formula & case & theory & remark & kinetic energy of the F ejected from the front [eV] & exit angle of the F ejected from the front (from the normal) [degrees] \\
\hline
fluorinated ($\bar{1}$11)-oriented surface of monoclinic-phase HfO$_{2}$ with fluorine at 18.3 atoms per square nanometre & one impact of a neutral 25 eV F atom, incident along the normal, aimed at a point 0.1 Å from the highest Hf atom, on a line that passes 0.54 Å from F 1.8 Å above the top and 0.10 Å from Hf at the top, slab at 0 K & r²SCAN molecular dynamics & not checked against measurements; one trajectory, not a mean & 5.57 & 35 \\